DFT results

fluorinated α-phase Al2O3(0001) with 10.2 F per square nanometre, ligand transfer F* + SiHCl(CH3)2 → Cl* + SiHF(CH3)2, which hands Cl to a top Al atom (originally bonded to 2 O and 2 F), 1.37 nm² cell by r²SCAN+rVV10 (remark: the starting site has a lower form) → Cl-Al distance at the transition state (a bond that the reaction forms) 2.20 Å, Si-F distance at the transition state (a bond that the reaction forms) 2.02 Å, Si-Cl distance at the transition state (a bond that the reaction breaks) 2.58 Å, F-Al distance at the transition state (a bond that the reaction breaks) 1.74 Å, lower bound on the transition state's imaginary frequency 168 cm-1